First-principles data

compound & symmetry & case & functional & remark & result \\
\hline
Ti₂Cl₃Br₃ & Amm2 & +1.5% isotropic strain within the (010) plane & rev-vdW-DF2 & - & onset of strong absorption (10 per μm) 0.935 eV; reflectance at 589 nm 16.15 %; refractive index at 589 nm 2.308; extinction coefficient at 589 nm 0.257; refractive index at 193 nm 1.619; extinction coefficient at 193 nm 1.083 \\
WMoS₃Se & - & ultrathin sheet & evGW0@r2SCAN & - & calculated smallest direct gap 2.744 eV \\
Mg₇S₂Se₂Te₃ & R3m & - & r2SCAN meta-GGA & - & calculated smallest direct gap 2.082 eV \\
strontium barium telluride SrBa₂Te₃ & P3̄m1 & - & DFT-LDA & doubtful: it includes the strain energy of another functional's geometry & formation energy -1.76 eV per atom \\
Ta-Ag compound Ta₃Ag & Pm3̄n & - & EAM (force field) & - & bulk modulus 173 GPa \\
CsZn₄Sb₂As & P4/mmm & - & PET-OMat-S (machine-learned potential) & without LO-TO splitting & highest zone-center phonon frequency 177 cm⁻¹ \\
VHfSe₃Te & Pm & - & HSE06+D3(BJ) & - & net magnetic moment 0.26 μB per atom \\
Mo-Au compound MoAu₂ & Cmcm & - & revTPSS & - & density of states within about 0.2 eV of the Fermi level 0.869 states/eV per atom \\
hafnium silver fluoride HfAgF₆ & I4/mmm & - & DFT (PBEsol) & - & lattice constant a 5.893 Å; lattice constant c 8.377 Å; density 4.571 g/cm³; mean distance to the nearest neighbour 2.009 Å \\
lithium yttrium bromide LiYBr₄ & P2/m & - & HSEsol & - & calculated smallest direct gap 4.231 eV \\
Ag₃VS₃Te & R3m & - & HSE06 hybrid DFT & - & calculated band gap 1.59 eV \\
yttrium cobalt phosphide Y₂Co₅P₂ & P4/mmm & +3% biaxial strain parallel to (001), zero out-of-plane strain & HSE06 hybrid DFT & - & calculated band gap 0.00 eV \\
K2TeO2F4 & I4/m & - & DFT (PBEsol) & - & shear modulus (Hill average) 8.45 GPa; Young's modulus (Hill average) 22.20 GPa; elastic constant C44 7.82 GPa; transverse speed of sound in a polycrystal 1.553 km/s; elastic Debye temperature 203.2 K \\
Al₆S₂OSe₆ & Imm2 & - & r2SCAN meta-GGA & - & calculated band gap 3.36 eV \\
samarium iron germanide SmFeGe & P4/nmm & - & N12 & doubtful: it includes the strain energy of another functional's geometry & formation energy -0.49 eV per atom \\
barium cobalt lithium nitride Ba₂CoLiN & P4/mmm & - & DFT-LDA & - & formation energy -0.39 eV per atom \\
calcium cobalt arsenide CaCo₂As₂ & I4/mmm & - & r2SCAN+rVV10 & - & volume 16.0 Å³ per atom \\
D019 V₃Sn & - & -1% isotropic strain within the (0001) plane & r2SCAN meta-GGA & - & density of states within about 0.2 eV of the Fermi level 1.197 states/eV per atom; energy relative to the unstrained cell 2.912 meV/atom; mean in-plane stress, positive in tension -2.864 GPa \\
U2CoC2 & I4/mmm & - & DFT-LDA & - & formation energy -0.14 eV per atom \\
Ni₂SSe & Cmmm & - & r2SCAN meta-GGA & - & calculated band gap 0.00 eV \\
Sc2GeO5 & C2/c & +2% uniaxial strain along [010] & WC & doubtful & hole mass (harmonic mean over directions) 2.634 m_e \\
Au-Ag-Ga compound Au₂Ag₂Ga & P4/mbm & -3% uniaxial deformation along [110] & r2SCAN meta-GGA & doubtful: two programs disagree under PBEsol & lattice constant a 6.649 Å; lattice constant c 4.190 Å; longest distance from Au to its first shell of neighbours 2.917 Å \\
Ti₃SiB & Cmcm & - & HSEsol & - & volume 13.7 Å³ per atom \\
RbCuMnTe2 & I-4m2 & +1.2% uniaxial strain along [001] & PBEsol+DMFT & - & largest lasting moment of a d shell in the paramagnet 4.764 μB; largest instantaneous moment of a d shell 4.790 μB \\